Calculated properties

vdW-DF2 gives the (101̄1) surface of rhombohedral Co₂NiCu₂ (R3̄m) (4.3 Å film) (remark: doubtful: it includes the strain energy of another functional's geometry) a surface energy of 1.80 J/m². r2SCAN+SOC predicts that the (112̄0) surface of rhombohedral Ca₄N₂ClI (R3̄m) (7.4 Å film) (remark: doubtful: it includes the strain energy of another functional's geometry) has a surface energy of 0.78 J/m². HISS predicts that the (100) surface of SrS3 (Aea2) (10.1 Å film) (remark: doubtful: it includes the strain energy of another functional's geometry) has a surface energy of 0.30 J/m². DFT (r2SCAN) predicts that the (110) surface of tetragonal FePt₄Ni₄ (I4/mmm) (11.1 Å film) has a surface energy of 2.04 J/m². vdW-DF-C09 predicts that the (001) surface of orthorhombic LaIrIn₄ (Pmma) (22.3 Å film) (remark: doubtful: it includes the strain energy of another functional's geometry) has a surface energy of 1.15 J/m². PET-OMat-S (machine-learned potential) gives the (001) surface of Ta4Nb (I4/m) (11.5 Å film) a surface energy of 2.44 J/m². hybrid DFT (HSE06) gives the (010) surface of orthorhombic Au₃Sb₂ (Pbam) (4.2 Å film) (remark: doubtful: it includes the strain energy of another functional's geometry) a surface energy of 0.30 J/m². DFT-PBEsol gives the (101̄0) surface of rhombohedral BaBiO₃ (5.3 Å film) a surface energy of 0.82 J/m².